Simulation summary

HSE06-D3(BJ)//r²SCAN+rVV10 gives the etch step (*Si)GeF3 + F(g) → *Si• + GeF4(g) (F• breaking the last Ge-Si back bond, from the Ge side) on Si(111) with one H bonded to every outermost Si atom (1.15 nm² cell) (remark: this method missed its lab check on barriers; a barrierless path may exist; a lower path may exist; its electronic state is in doubt; no saddle was found; semilocal DFT tends to lower or remove radicals' barriers) an activation barrier (from the start of the path) of 0.12 eV and an overall barrier (largest rise from any state to a later one, desorption included) of 0.12 eV.
rev-vdW-DF2 predicts that CH3CH(CH2)NC(CH2)NC(CH3)CH3/NiSi(111) with mixed Ni/Si termination (remark: the surface itself rearranges) has a shortest bond from adsorbate C to surface Ni of 2.16 Å, a shortest bond from adsorbate N to surface Si of 1.81 Å, a shortest bond from adsorbate C to surface Si of 1.92 Å, a longest C-C bond length within the adsorbate of 1.55 Å and a longest C-N bond length within the adsorbate of 1.50 Å.
ωB97X-D3(BJ) gives the gas-phase oxidative-addition pathway from Co(CH2CHCH2)(CO)2 + H2O to CoH(CH2CHCH2)(OH)(CO)2 (remark: a species has a lower, rearranged form) a Hirshfeld charge on the Co in the product of 0.06 e.
r²SCAN+rVV10//rev-vdW-DF2 predicts that CHCOH* dissociation to CCOH* + H* at the (10-15) surface of ruthenium (remark: the same calculation in rev-vdW-DF2 missed its lab check) has an activation barrier from the adsorbed reactant of 0.19 eV and an energy of the transition state relative to the gas-phase reactant of -3.98 eV.